Calculated properties

At the DFT (r2SCAN) level, Mn₃CoAl₁₀ (#194) shows a B0 of 110 GPa.
According to self-consistent phonons (a learned potential corrected by r2SCAN+rVV10, on DFT's structure as the potential relaxed it when warm), KCuS (#63) (temperature: 300) has a lowest static phonon frequency in the supercell at room temperature (SCPH, r2SCAN-corrected potential) of 23 cm-1, a SCPH static frequency of the lowest cell-doubling phonon at room temperature with an r2SCAN-corrected MLIP of 23 cm-1, a static frequency of the lowest-lying zone-centre optic mode at room temperature by SCPH with an interatomic potential corrected to the r2SCAN level of 47 cm-1, an anharmonicity score σ^A with quantum zero-point fluctuations at room temperature from SCPH using an r2SCAN-corrected machine-learned potential of 0.28, an equilibrium volume at room temperature (SCPH, r2SCAN-corrected MLIP) of 27.15 Å^3/atom and a F_vib(300 K, SCPH, r2SCAN-corrected MLIP) of -33.5 meV atom⁻¹.
At the DFT (r2SCAN) level, CaFeTe2 (R-3m) shows a volume per atom of 27.4 Å^3/atom.
At the r2SCAN+DMFT on the frontier bands at 600 K level, layered LiTiO₂ (bands: r2scan, kelvin: 600) shows an instantaneous on-site magnetic moment along a single axis from dynamical mean-field theory applied to the frontier bands of 1.01 μB.
At the r2SCAN+U level, Cs3FeI3Br2F (Pc) shows a B0 of 11 GPa.
According to DFT (PBEsol), AuIn₂Sn (#164) has a D_calc of 9.14 g/cm³, an E_hull (compound itself excluded from the hull) of 27 meV atom⁻¹ and an electronic density of states at the Fermi level N(EF) of 0.37 per eV per atom.
According to DFT (r2SCAN), MgMn2AlGe2 (P4/nmm) has a largest atomic magnetic moment of 3.29 μB, a μ0M of 0.00 T, an absolute value of the spin polarization at EF of 0.00 % and a lowest energy among non-FM spin configurations, referenced to FM of -30 meV per magnetic atom.
According to DFT (r2SCAN), CaSnO₃ (#161) has a ΔHf of -2.47 eV/atom.
At the r2SCAN+U+rVV10 level, Sr4Mn2NCl9 (I-42m) shows a shear modulus of 16 GPa and a Young's modulus of 43 GPa.
At the DFT (r2SCAN) level, the Ca₄MgPdSi₂(411) surface (#140) shows a specific surface energy of 0.89 J m-2.
According to DFT (r2SCAN), the ZrMn₂Ru₃(10-11) surface (#164) has a specific surface energy of 1.98 J m-2.
According to DFT (r2SCAN), CaBeSi (#129) has a net magnetic moment μ of 0.00 μB/atom.